First-principles data

cubic SrCu3O4 (space group #223)
functional: BEEF-vdW
density of states N(E) averaged over approximately EF ± 0.4 eV: 0.424 states/eV per atom

hexagonal Zr3PtNiAgAl3 (space group #174)
functional: vdW-DF2
density of states N(E) averaged over approximately EF ± 0.4 eV: 0.619 states/eV per atom

trigonal Co7Al2 (space group #164), ferromagnetically ordered
functional: GGA-PBEsol
density of states N(E) averaged over approximately EF ± 0.4 eV: 1.259 states/eV per atom
spin polarization ratio near the Fermi energy: -69.79 %
highest spin moment of any atom: 1.633 μ_B

hexagonal manganese diboride (MnB2) (space group #191)
functional: DFT-LDA
density of states N(E) averaged over approximately EF ± 0.4 eV: 0.336 states/eV per atom
highest spin moment of any atom: 1.990 μ_B
experiment: ordered moment 2.6 μB (for Mn, 77 K)

Hf4Zn2Cd5 (space group P2/m)
functional: r²SCAN+SOC
density of states N(E) averaged over approximately EF ± 0.4 eV: 0.708 states/eV per atom

filled skutterudite CaOs4Sb12 (space group #204)
functional: r²SCAN
remark: doubtful: the average over energy may be far from the value at the Fermi level itself, and can even change the other way
density of states N(E) averaged over approximately EF ± 0.4 eV: 0.675 states/eV per atom

monoclinic Ge5Si7C4 (space group #6), 20 GPa
functional: TM
density of states N(E) averaged over approximately EF ± 0.4 eV: 0.116 states/eV per atom

U2Ni3Al (space group P63/mmc)
functional: r²SCAN
density of states N(E) averaged over approximately EF ± 0.4 eV: 1.142 states/eV per atom
spin polarization ratio near the Fermi energy: 14.51 %
highest spin moment of any atom: 1.283 μ_B

orthorhombic Ti2CoNiGe2 (space group #26), fixed Ti2CoIrGe2 cell
functional: r²SCAN+rVV10
density of states N(E) averaged over approximately EF ± 0.4 eV: 0.731 states/eV per atom

BiS (space group P-3m1), +1.2% shear strain between [1-100] and [0001]
functional: rev-vdW-DF2
remark: doubtful
density of states N(E) averaged over approximately EF ± 0.4 eV: 0.162 states/eV per atom

monoclinic NbSTe (space group #8)
functional: HSE
density of states N(E) averaged over approximately EF ± 0.4 eV: 0.456 states/eV per atom

tetragonal niobium monoxide (NbO) (space group #119)
functional: r²SCAN
remark: doubtful
density of states N(E) averaged over approximately EF ± 0.4 eV: 0.624 states/eV per atom